formula, system, theory, remark, EA [eV]
As2SeTe2, "2D slab, in the Sb2SeTe2 lattice", PBE, -, 4.92
Sn2PtS4Se2, "sheet, +0.8% biaxial strain in its plane", PBE, -, 4.82
WMoS2Se2, "2D slab, biaxial in-plane strain ε = +0.8%", r2SCAN, -, 3.91
Sn4SSe7, 2D slab, PBEsol, doubtful, 5.39
Ga6TeSe3S2, 2D slab, HSE06@PBE, doubtful, 3.50
GeBiSbTe4, 2D slab, HSE06, "doubtful: the step to a band edge, which was taken from another method's bands, may not hold here", 4.70
CdI2, 2D slab, r2SCAN, -, 3.64
Al2BN3, "2D slab, biaxial in-plane strain ε = -2%", PBE+D3, -, 1.42
PtPdSe2S2, "2D slab, biaxial in-plane strain ε = +1.6%", AM05, -, 4.50
SnGeBi4S8, 2D slab, HSE06, -, 5.06
VSeTe, 2D slab, PBEsol, -, 5.18
InGaTe2, sheet, PBEsol, doubtful, 3.97
HfSnN2Cl2, 2D slab, PBE, doubtful, 4.89
GaTe, sheet, HSE06@PBE, -, 3.19
Sb4Se3Te3, sheet, LDA, -, 4.87
TiF3, 2D slab, r2SCAN, -, 4.74